Calculated properties

DFT (PBEsol) gives a substitutional Ga impurity at the Cd site (Ga_{Cd}) (site 2 of 2) in magnesium cadmium mercury sulfide Mg₃Cd₂HgS₆ [Cm] (1 out of 6) an energy of substitution of 0.79 eV.
DFT (r2SCAN) predicts that the (001) facet of CdGeO₃ [C2/c] (5.3-Å-thick slab) has a surface energy per unit area of 0.87 J m-2.
PET-OMat-S (machine-learned potential) predicts that intermetallic Pd₂AgGa [P4/mmm] has a C44 of 55.62 GPa, a VRH Poisson's ratio of 0.351, a vL (polycrystal) of 4.135 km s⁻¹, a polycrystalline shear wave velocity of 1.983 km s⁻¹ and a Debye temperature ΘD from the average sound velocity of 265.1 K.
SevenNet-l3i5 (machine-learned potential) gives Ru3Rh3Co2 [R-3m] a volume per atom of 13.5 Å³ per atom.
DFT (r2SCAN) gives the (11-20) surface of delta-Pd2Al3 [P-3m1] (6.3 Å film) a computed band gap of 0.00 eV.
hybrid DFT (HSE06) gives the (11-20) facet of At₃KRb₂ [P-3m1] (5.2-Å-thick slab) an IP of 5.87 eV.
HSE12s predicts that the (110) facet of gadolinium copper sulfide GdCuS₂ [P2₁/c] (9.3-Å-thick slab) has a largest local spin magnetic moment μ_spin of 7.038 μB.
PET-OMat-S (machine-learned potential) predicts that intermetallic Co₂Pd₃Pt₅Cu₆ [P1] has a Debye temperature ΘD from the average sound velocity of 268.9 K.